Calculated properties

F-adsorbed W(110) (θ = 28.3 F/nm², initially adsorbate-free surface), 0.85 nm² surface cell; r2SCAN+rVV10 (remark: a rebuilt layer, which a real surface needn't reach; from a provisional projection); mean ICOHP of the intact back bonds to W before the modification (surface W bonded to 3 F of the added atoms): -2.60 eV; mean ICOHP of the intact back bonds to W after the modification (surface W bonded to 3 F of the added atoms): -2.43 eV